Calculated properties

Compound & Space group & Case & Functional & Remark & Result \\
\hline
LaSeO₃F & P-1 & (1 0 0) slab, 9.2 Å film & PBEsol & - & IP 6.9 eV \\
HfZr₂TiN₄ & C2/m & - & AM05 & - & mean density of states in a window of roughly ±0.2 eV centred on E_F 0.360 states/eV per atom \\
CaIrB & C2/m & - & PBEsol & - & mean density of states in a window of roughly ±0.4 eV centred on E_F 0.288 states/eV per atom \\
TiPdCuIn & F-43m & (1 1 0) slab, 11.1 Å film & LDA & - & mean density of states in a window of roughly ±0.2 eV centred on E_F 0.812 states/eV per atom \\
LiIrF₆ & R-3 & (10-10) slab, 4.5 Å film & HISS & - & magnetization M 0.2 μ_B/atom \\
BaAg₂SiSe₂Te₂ & C2 & (1 0 0) slab, 11.0 Å film & HSE06 & doubtful: the cells may differ in a second way, such as a distortion that only some of them made, so their differences needn't come from the stated change & calculated minimum direct band gap 2.031 eV \\
AlGeTe₃ & - & 2D sheet & PBEsol & - & IP 5.2 eV \\
Mn₄Ni₃Pd & I4/mmm & - & PBEsol & - & mean density of states in a window of roughly ±0.4 eV centred on E_F 0.710 states/eV per atom; degree of spin polarisation around E_F -41.90 %; maximum spin magnetic moment on a single atom 3.549 μ_B; MCA energy (positive for easy-axis anisotropy) -0.016 meV atom⁻¹; magnetocrystalline anisotropy energy density (positive for an easy axis) -0.201 MJ/m³; orbital moment m_orb of the most strongly magnetic element 0.011 μ_B \\